When the reaction ZrCp2Cl2* → ZrCp2Cl* + Cl* on Si-terminated ZrSi2(021) (axes c < a < b) is calculated with r2SCAN+rVV10//rev-vdW-DF2 (remark: the same calculation in rev-vdW-DF2 missed its lab check; DFT didn't follow the whole path), the intrinsic activation energy of the surface step, from the adsorbed reactant is 0.34 eV and the transition-state energy relative to the gas-phase reactant is -0.76 eV.
We ran LAK on r2SCAN geometries on an In atom (bonded to 5 O; 3.62 Å from the defect) at an O vacancy with one H 4.1 Å away (charge -1; as H on metal; the missing O was bonded to 1 In and 2 Ga; the metals nearest to the vacant site are In at 1.6 Å, In at 1.6 Å, In at 2.9 Å, In at 3.2 Å and Ga at 3.5 Å) in amorphous In-Ga-O with In:Ga = 2:1 (remark: such values missed their lab check, which had only other elements; a learned potential made the glass; metals trap two of the electrons, and in HSE06 such forms are almost never as stable as charge +1) and found that its ¹¹⁵In nuclear quadrupole coupling constant (C_Q) is -189 MHz.
We ran r2SCAN+rVV10 on the •Si≡N3 defect near the interface of Si3N4 on polar-face Al0.25Ga0.75N (1.0 Å into the amorphous Si3N4 from interface 2, the N face, (000-1), of Al0.25Ga0.75N against Si3N4, total charge 0, reaction: Si-H + NH3 → Si-NH2 + H2) (remark: one path at one site in one model; not checked against measurements) and found that its initial-state energy relative to the isolated neutral passivated site and gas-phase NH3 is -0.05 eV, its ETS − [E(neutral passivated site) + E(NH3, gas)] is 1.92 eV and its final-state energy EFS measured from the neutral passivated site and gas-phase NH3 at infinite separation is 0.70 eV.
When the reaction Mg-O-H* + AlMe3 → Mg-O-AlMe2* + CH4 (next cycle's ligand exchange; following O-H* + MgCp2 → O-Mg(C5H5)* + CpH and then O-Mg(C5H5)* + H2O → O-Mg(OH)* + CpH; the grafted Mg is bonded to two O and one OH of the surface) on (101) surface of α-cristobalite SiO2 with 4.9 Q³ silanols per nm² (A_cell = 1.63 nm²) is calculated with HSE06-D3(BJ)//r2SCAN+rVV10 (remark: the reference surface relaxed to a lower form; the starting fragment isn't quite the equation's; the surface rearranged as it relaxed), the theoretical initial band gap Eg of the thin slab with its surface states is 6.62 eV, the top of the slab's occupied states referenced to vacuum before the step is -7.90 eV, the slab LUMO energy relative to vacuum before the reaction step is -1.29 eV, the theoretical electronic gap of the thin slab model with its surface states in the TS structure is 5.75 eV, the theoretical thin-slab Eg including surface states after reaction and desorption of any gaseous byproduct is 5.78 eV and the energy of the slab's highest occupied state with respect to vacuum after reaction and desorption of any gaseous byproduct is -7.17 eV.
We ran PBEsol on HSE06 geometries on Ca on Al's site next to Sc on Al's site in wurtzite AlN (space group P63mc) (charge 0, spin 1/2, about C1 symmetry, nucleus: Al with 4 N at 1.85 to 1.90 Å, 1.9 Å from the atom with the most spin) (remark: the isotropic part lacks core polarization) and found that its isotropic component of the aluminum-27 hyperfine interaction is -19.8 MHz and its ²⁷Al dipolar hyperfine coupling b (A∥ = a_iso + 2b) is 0.47 MHz.
We ran DD-r2SCAN on an As_O center in c-indium sesquioxide (spin-polarized, total moment 0 μB at charge state +5 and 1 μB at charge state +4, not the lowest-energy structure but a metastable one at charge state +5) (remark: it has rearranged away from the named sites; one charge is never the lowest (negative U); an unsure charge correction; one vibration describes it poorly; the host also self-traps holes; such barriers missed their lab check, and real ones can be far lower) and found that its classical barrier to hole trapping by the defect in charge state +4, from configuration-coordinate curves is 0.07 eV.
We ran DFT-HSE06 on C on Al's site next to F on O's site in alpha-Al2O3 (space group R-3c) (charge +3, spin 1/2, about C1 symmetry, nucleus: F with 2 Al at 1.86 to 1.87 Å, part of the defect, 2.78 Å from the atom with the most spin) (remark: in a test radical the isotropic part was over 25% off the all-electron value) and found that its ¹⁹F isotropic hfc constant is -4.68 MHz and its ¹⁹F dipolar hyperfine coupling T (A∥ = A_iso + 2T) is 2.77 MHz.
We ran r2SCAN on PBEsol geometries on a random distribution of S on the Si sublattice of CoSi2 (cobalt disilicide) (space group #225) (concentration 4% on the silicon sublattice, 2.9 per 100 sites overall) and found that its rough proportion of the projected density of states (PDOS) at the Fermi energy due to cobalt is 77 %, its rough proportion of the projected density of states (PDOS) at the Fermi energy due to silicon is 21 % and its rough proportion of the projected density of states (PDOS) at the Fermi energy due to sulfur is 2 %.
When Ge on Cd's site in zinc-blende CdTe (space group F-43m) (net spin 0 μB at charge +2 and 1 μB at charge +1) is calculated with DFT-r2SCAN (remark: such energies were too low in their lab check), the vertical emission energy for radiative capture of an electron by the defect in charge state +2 is 0.59 eV and the vertical optical transition energy for hole ionization at q = +2 is 0.58 eV.
We ran RPBE//rev-vdW-DF2 on the reaction Al(CH3)2Cl* → Al(CH3)Cl* + CH3* on Al/Ni-terminated NiAl(110) precovered with 3.0 (EtCp) per nm² (1.64 nm² cell) and found that its transition-state energy relative to the gas-phase reactant is 1.68 eV.
We ran DFT-r2SCAN on O interstitial near the amorphous HfO2/amorphous InGa3Zn2O8 interface (depth 0.1 Å in a-HfO2 from interface 2, q = +2: 1 Hf and 2 O neighbours, q = -2: 2 Hf and 1 In neighbours) (remark: one site in one model; the glass itself may hold the carrier; not converged with the cell's size; the same calculation in HSE06 missed its lab check) and found that its defect level (0/-2) above EV of a-InGa3Zn2O8 is 0.92 eV.
When W_5 on clean monoclinic WO3(001) (lowest-lying isomer found, unreacted with the support) is calculated with rev-vdW-DF2 (remark: the same calculation in r2SCAN+rVV10 missed its lab check; may include a change of the surface itself), the formation energy per metal atom (reference: bulk metal) is 2.04 eV and the energy released per atom on forming the adsorbed cluster from free gas-phase atoms (positive if exothermic) is 6.69 eV.
When gaseous NbCl4(OSiMe3) (name: tetrachloro(trimethylsiloxo)niobium) is calculated with G0W0@ωB97X-D3(BJ)//ωB97X-D3(BJ) (remark: not checked against measurements), the electron binding energy of occupied level 13, numbered downward from the highest with degenerate levels taken together is 14.8 eV, the electron binding energy of occupied level 14, numbered downward from the highest with degenerate levels taken together is 15.1 eV, the electron binding energy of occupied level 15, numbered downward from the highest with degenerate levels taken together is 15.4 eV, the electron binding energy of occupied level 16, numbered downward from the highest with degenerate levels taken together is 17.7 eV, the electron binding energy of occupied level 17, numbered downward from the highest with degenerate levels taken together is 22.8 eV and the electron binding energy of occupied level 18, numbered downward from the highest with degenerate levels taken together is 23.7 eV.
We ran RPBE + harmonic transition-state theory on rescaled r2SCAN geometries and vibrations on He migration by the interstitial mechanism in RhSi (space group Pnma) (on the way He takes a site of Si and pushes that atom out, in the fastest direction, along [010]) (remark: not checked against measurements) and found that its log10 of the diffusion coefficient in m²/s at 100 °C is -17.0, its log10 of the diffusion coefficient in m²/s at 400 °C is -12.1, its log10 of the diffusion coefficient in m²/s at 800 °C is -9.8, its diffusion Ea (local Arrhenius slope, 400 °C) is 0.82 eV and its log₁₀[D₀/(m² s⁻¹)] at 400 °C is -5.9.
When Nb_Zr–Sr_Zr in monoclinic zirconium oxide (space group #14) (charge-state-specific ground-state geometry) is calculated with DFT-HSE06 (remark: the pair may not be bound; the supercell may bias an open shell's anisotropy; not checked against measurements), the dΔE_f/dε for (001) in-plane biaxial strain (positive in tension), q = -3, εF = 0 at the VBM is -381 meV/% and the formation energy change per unit tensile strain under [100] uniaxial stress, q = -3, EF at the valence band maximum is -187 meV/%.
We ran DFT-r2SCAN on an O atom (bonded to 1 In and 2 Ga; to 2 In and 2 Ga without the defect; 1.54 Å from the defect) at an O vacancy (charge +2; the missing O was bonded to 1 In and 2 Ga; nearest metals Ga at 1.9 Å, Ga at 2.1 Å, In at 2.1 Å, In at 3.3 Å and Ga at 3.5 Å) in amorphous phase of In-Ga-Zn-O with 3:2:1 cation stoichiometry (remark: such values missed their lab check; a learned potential made the glass; includes a lasting rearrangement of the glass) and found that its C_Q (e²qQ/h) of ¹⁷O is 4.80 MHz and its EFG tensor asymmetry is 0.78.
When V_Si near the Si2N2O/Si(001) interface (5.0 Å into the Si from interface 2, at a site bonded to 4 Si) is calculated with DFT-HSE06 (remark: one site in one model; one charge is only metastable; a nearby site is lower; a lower state of another sort isn't counted; the carrier is trapped on other atoms nearby; this method missed its lab check; includes rebonding), the energy level above the valence band of silicon for a vertical change of charge state from -1 to -2 is 1.42 eV, the relaxation energy after the vertical transition from charge -1 to -2 is 0.04 eV, the energy level above the valence band of silicon for a vertical change of charge state from -2 to -1 is 0.79 eV, the relaxation energy after the vertical transition from charge -2 to -1 is 0.59 eV and the ΔQ between the relaxed geometries of charge states -1 and -2 is 10.2 amu^½ Å.
We ran harmonic transition-state theory on RPBE//rev-vdW-DF2 on the reaction WOF4* → WOF3* + F* on Si-terminated tetragonal WSi2(112) precovered with 12.1 O per nm² (1.24 nm² cell) (remark: the barrier may be too high, as the path starts above the reactants' lowest state; the surface itself rearranges; the layer rearranges into a higher form than its reference, and a lower one may exist; may include a further rebuilding of the surface; DFT didn't follow the whole path; an earlier saddle may be higher) and found that its log10 γ (reaction probability per gas-phase collision with the surface, no blocking by the layer, 300 °C) is -18.4.
When the reaction Al(CH3)3(g) + H* → Al(CH3)2* + CH4(g) (exchange with a surface group; the two bonds swap partners) at a surface Si atom on 4H-SiC(11-20) surface covered with H atoms (A_cell = 1.07 nm²) is calculated with HSE06-D3(BJ)//r2SCAN+rVV10 (remark: not checked against measurements), the activation energy from the adsorbed state is 1.66 eV, the transition-state energy relative to the separated reactants is 0.89 eV, the Ea,rev (from adsorbed products) is 1.47 eV and the overall ΔE‡ including the desorption step (greatest rise from any state to any that follows it) is 1.66 eV.
When polar orthorhombic (Pca21) HfO2 with Li on 6.25% of the cation sites and compensating vacancies on 4.69% of the O sites (zero stress, single Hf30Li2O61 SQS, homogeneous polarization switching via the tetragonal phase) is calculated with DFT-PBEsol (remark: not checked against measurements; the tetragonal structure is distorted), the polarization reversal barrier is 21.6 meV per formula unit, the relative energy of the reversed state (initial state = 0, dopants not redistributed) is 5.8 meV per formula unit and the Ps = ΔP/2 along the c axis is 40.6 μC cm⁻².
When polar orthorhombic (Pca21) Hf0.75Zr0.25O2 with Gd on 6.25% of the cation sites and compensating vacancies on 1.56% of the O sites (zero stress, one Hf23Zr7Gd2O63 special quasirandom structure (SQS)) is calculated with DFT-HSE06 (remark: not checked against measurements), the K_VRH is 208 GPa and the shear modulus (Voigt–Reuss–Hill average) is 105 GPa.
When Al(C2H5)3I on Al-terminated ZrAl3(110) with the ZrAl₃-type (D0₂₃) structure is calculated with r2SCAN+rVV10//rev-vdW-DF2 (remark: the same calculation in rev-vdW-DF2 missed its lab check), the formation energy w.r.t. Al(s) + CH4(g) + HI(g) + H2(g) is 1.99 eV.
We ran optB88-vdW//rev-vdW-DF2 on O abstraction from N2O* to give N2* and O* on Mo(110) bearing 1.7 PhEt per nm² (1.75 nm² cell, PhEt: ethylbenzene) (remark: the same calculation in rev-vdW-DF2 missed its lab check on clean surfaces' barriers; the layer rearranges into a higher form than its reference, and a lower one may exist; the search may have missed a lower arrangement of the layer; no saddle was found on the path) and found that its energy at the proposed path's maximum minus that of the non-interacting adsorbed products is 3.34 eV and its maximum energy along the proposed reaction path, relative to the gas-phase reactant is -2.91 eV.
When an O atom (bonded to 3 Ga; 3.19 Å from the defect) at interstitial H (charge +1; as a hydroxyl; nearest metals Ga at 2.4 Å, Ga at 2.5 Å, Ga at 2.7 Å, Ga at 3.0 Å and Ga at 3.5 Å) in Ga2O3 (amorphous) is calculated with DFT-r2SCAN (remark: not checked against measurements; a learned potential made the glass; includes a lasting rearrangement of the glass; without the cell's charged background, about 0.2 eV higher per unit of positive charge; with the core hole its sign may differ), the initial-state O 1s core-level shift (CLS) from the mean O binding energy in the defect-free film is -0.04 eV and the O 1s BE shift (initial state only, same atom, defective minus pristine) is -0.40 eV.
When 2H-WSe2 (P63/mmc) substitutionally doped with tin to 6.7×10²⁰ cm⁻³ (4.17% of the tungsten sites) (bulk layered host, neutral dopant superlattice, pristine r2SCAN+rVV10 lattice constants, dopant site symmetry -6m2, without spin-orbit coupling) is calculated with TASK on r2SCAN+rVV10 geometries (remark: not checked against measurements; another form is close in energy, and other methods may prefer it; the valence band edge is ill-defined), the theoretical mean energy of the lowest minority-spin impurity band in the gap above the valence band edge is 0.38 eV, the theoretical low-energy edge of the first minority-channel impurity band in the forbidden gap, referenced to the valence band edge is 0.05 eV, the theoretical lowest spin-minority gap impurity band, upper edge above the VBM is 0.60 eV, the occupancy f of the lowest minority-spin impurity band (IB) in the gap is 33 %, the Sn weight of the lowest minority-spin impurity band in the band gap is 3 % and the weight of the lowest minority-spin in-gap impurity band on the atoms neighboring Sn is 7 %.
When wurtzite AlN co-doped with Li (12.5% of cation sites) and P (12.5% of cation sites) (unstressed, one Al36Li6P6N48 SQS, uniform polarity inversion across the flat-layer hexagonal state) is calculated with HSE06 on r2SCAN+rVV10 geometries (remark: not checked against measurements), the polarization reversal barrier is 147.8 meV per formula unit.
We ran DFT-r2SCAN on orthorhombic Pca2_1 Hf0.5Zr0.5O2:La (6.25% of cation sites) with compensating vacancies on 1.56% and additional uncompensated vacancies on 3.12% of the O sites (0 GPa, one Hf15Zr15La2O61 quasirandom supercell, spatially uniform +P to −P switching, cross-plane oxygen motion through Pbcm) (remark: not checked against measurements) and found that its polarization reversal barrier is 133.8 meV per formula unit, its relative energy of the reversed state (initial state = 0, dopants not redistributed) is 13.3 meV per formula unit and its Ps = ΔP/2 along the c axis is 64.7 μC cm⁻².
We ran rev-vdW-DF2 on Ir(MeCp) adsorbed on Ir(100) and found that its nearest-neighbour distance from adsorbate Ir to surface Ir is 2.60 Å, its longest Ir–C bond in the adsorbed species is 2.25 Å and its longest intra-adsorbate C-C bond length is 1.49 Å.
We ran rev-vdW-DF2 on Ni(CH2CHCH2)2* → Ni(CH2CHCH2)(CH2CCH2)* + H* on the Ni-terminated δ-Ni2Si(100) surface (b < a < c setting) with 5.7 Cl/nm² preadsorbed (slab cell with a surface area of 1.05 nm²) (remark: the layer rearranges into a higher form than its reference, and a lower one may exist; DFT didn't follow the whole path) and found that its C-H separation at the saddle point for the dissociating bond is 1.71 Å, its imaginary frequency of the transition state (magnitude, rigid slab) is 797 cm⁻¹, its transition-state net Bader charge of the adsorbate is -0.43 e and its E_ZPE(TS) − E_ZPE(IS) is -0.15 eV.
When the reaction Si-H + H2 → Si-H + H2 of one molecule with one Si-H bond in Si-rich a-SiN:H with 13 at.% H (Si52N56H16 model) (representative Si–H bond (1.49 Å) at an Si with 1 H, 1 N and 2 Si neighbours, the leaving H having 1 Si neighbours) is calculated with r2SCAN+rVV10 (remark: barely checked against measurements; the glass is a bond-switching model; other bonds change too; probably about 0.2 eV too low, to judge by coupled cluster on molecules), the ΔE‡ (relative to the separated gas molecule and glass) is 2.52 eV and the activation energy relative to the molecule's lowest-energy state next to the bond is 2.10 eV.
When a Ni_Ti center in anatase titanium(IV) oxide (charge -2, spin 1, about D2d symmetry, nucleus: Ti with 6 O at 1.83 to 2.00 Å, 3.74 Å from the atom with the most spin, mean of 4 alike) is calculated with DFT-HSE06 (remark: hardly checked against measurements for such a metal), the ⁴⁷Ti principal hyperfine coupling constant (smallest in magnitude) is 0.05 MHz, the ⁴⁷Ti principal hyperfine coupling constant (intermediate in magnitude) is -0.28 MHz, the principal titanium-47 hyperfine parameter of greatest magnitude is -0.66 MHz and the core correction A1c to the isotropic ⁴⁷Ti HFCC is 0.43 MHz.
When the reaction 4 Al(C2H5)3(g) + TiCl4(g) → Ti(s) + 4 Al(C2H5)2Cl(g) + 4 C2H4(g) + 2 H2(g) is calculated with RPBE//rev-vdW-DF2 (remark: this method missed its lab check, putting depositions too far uphill), the reaction free energy at 200 °C with each gas at 1 bar is -0.61 eV and the reaction free energy at 300 °C with each gas at 1 bar is -1.27 eV.